Within PBE force theorem, mean field, cubic Rb2MnGeCl6 (space group #225) (transition: Néel) is found to have a Néel temperature in the mean-field approximation (force theorem) of 51 K.
Within PBE force theorem, mean field, rhombohedral NiTcO3 (space group #155) (transition: Néel) is found to have a Néel temperature in the mean-field approximation (force theorem) of 844 K.
rhombohedral KPdCrF6 (space group #166) (transition: Néel) was studied in PBE force theorem, mean field, where its Néel temperature in the mean-field approximation (force theorem) equals 747 K.
RbNiPdF5 (space group Amm2) (transition: Néel) was studied in PBE force theorem, mean field, where its Néel temperature in the mean-field approximation (force theorem) equals 640 K.
Within PBE force theorem, mean field, perovskite KNiF3 (space group Pm-3m) (transition: Néel) is found to have a Néel temperature in the mean-field approximation (force theorem) of 717 K.